According to r2SCAN+rVV10, the (001) surface of tetragonal LiCoAs [P4/nmm] (spin-paired calculation) has an E_surf of 0.58 J/m2.
According to r²SCAN, the (061) surface of orthorhombic PtAl₁₂ [Cmmm] has an E_surf of 1.02 J/m2.
According to r2SCAN+rVV10, the (101̄1) surface of hexagonal PtPb has an E_surf of 1.21 J/m2.
According to r2SCAN+rVV10, the (103) surface of tetragonal Zr₂HgH₂ [I4/mmm] has an E_surf of 1.69 J/m2.